Calculated properties

RPBE-D3//r²SCAN+rVV10 gives GaMe3 adsorbed on GaN(0001), with three F for every four top Ga atoms (molecularly adsorbed at 0.95 per nm²) (remark: not checked against measurements; the slab has an unscreened polarization field; at best metastable, as a reacted form is lower in r2SCAN+rVV10; a bond of the surface opens) an adsorption energy (negative if bound) of -1.64 eV.